Computed values

crystal, symmetry, theory, result
Fe2AgGe, P-3, DFT (r2SCAN), E_f 0.0 eV per atom
Ni3P5W, Pmn21, r²SCAN+rVV10, cell volume per atom 14 Å^3/atom
Ca3Ru, R-3m, DFT (r2SCAN), magnetization M 0.0 μ_B/atom
Ca3MoO5, P21/c, DFT (r2SCAN), ρ_calc 4.05 g/cm^3; energy relative to competing phases 98 meV/atom; cohesive energy 5.70 eV per atom